First-principles data

Lu3GeS2 in C2/c, (10-1) surface by DFT (r2SCAN) => surface energy 0.77 J/m2
Sn2Na2S3 in I2_13, (321) slab by DFT (r2SCAN) => surface energy 0.31 J/m2
Sc2NS in R-3m, (10-14) surface by DFT (r2SCAN) => surface energy 0.89 J/m2
Cu4Ge11Te13 in Cm, (104) surface by DFT (r2SCAN) (remark: perhaps lowered by a distortion) => surface energy 0.26 J/m2
Ca5P8 in C2/m, (010) slab by DFT (r2SCAN) => surface energy 0.72 J/m2
OF2 in Aea2, (102) slab by r2SCAN+rVV10 => surface energy 0.10 J/m2
WV3 in Pm-3n, (111) slab by DFT (r2SCAN) => surface energy 3.04 J/m2
K2Ge2Se3 in C2/m, (001) surface by r2SCAN+rVV10 (remark: may be polar) => surface energy 0.46 J/m2
ordered Cd0.75Zn0.25Se in P-43m, (110) slab by DFT (r2SCAN) => surface energy 0.37 J/m2
PaB12 in Fm-3m, (110) slab by DFT (r2SCAN) => surface energy 3.12 J/m2
GaZn2Pt3 in Pmmm, (100) slab by r2SCAN+rVV10 => surface energy 1.71 J/m2
Ga4Mg7Ba2K2F24 in Fd-3m, (100) slab by DFT (r2SCAN) => surface energy 0.48 J/m2